Simulation summary

Compound	Space group	Method	Remark	Result
KAl₂Br₇	P2₁/c, monoclinic	r2SCAN+rVV10	-	single-crystal elastic constant C44 5.1 GPa; single-crystal elastic constant C55 4.9 GPa; single-crystal elastic constant C66 3.4 GPa; single-crystal elastic constant C15 1.5 GPa; single-crystal elastic constant C25 -1.9 GPa; single-crystal elastic constant C35 2.6 GPa
InNbS₂	P6̄m2, hexagonal	r2SCAN	-	imaginary part of the interband dielectric function at 3 eV 11; imaginary part of the interband dielectric function at 5 eV 12
ZrPtIn₅	P4/mmm, tetragonal	r2SCAN	-	Drude plasma frequency 4.89 eV; √⟨v_F²⟩ 6.97 ×10⁵ m/s; ρ·λ 15.4 ×10⁻¹⁶ Ω m²; lowest Drude plasma frequency 3.63 eV; maximum plasma frequency 5.41 eV; ρ_0λ along the best axis 12.8 ×10⁻¹⁶ Ω m²
YAg₃Se₃	P3̄1m, trigonal	r2SCAN	-	valence-band hole effective mass within the ab plane 0.81 m_e; hole effective mass along [001] 0.60 m_e
Sc₃CrMn₈	P1, triclinic	r2SCAN	-	G-modulus 53.0 GPa; elastic modulus (E) 124 GPa; Poisson's ratio σ 0.17; ρ 5.18 g cm⁻³; bulk modulus of elasticity 62.0 GPa; universal anisotropic index 0.14
Hf₂Zn₃Al	P6₃/mmc, hexagonal	r2SCAN	-	CIELAB lightness L* 77; a* -1; b* coordinate in CIELAB colour space 4; CIE 1976 a,b chroma 4
C₁₀H₁₁NO₃S	P1̄, triclinic	r2SCAN + SOC	-	valence-band spin splitting 0.00 meV; α (VB spin splitting) 0.00 eV Å; conduction band spin-splitting energy 0.00 meV; SOC-induced spin-splitting parameter α (conduction band) 0.00 eV Å
Sr₂MgAg	Amm2, orthorhombic	r2SCAN	metallic, and in good metals electrons carry most of the heat	electronic thermal conductivity from the Wiedemann–Franz law at 300 K 34 W/(m K); K/μ 2.46; longitudinal wave velocity 3.15 km/s; shear-wave speed c_s 1.62 km/s; average elastic wave velocity v_m 1.81 km/s; Debye characteristic temperature 164 K; theoretical minimum κ_L 0.33 W/(m K)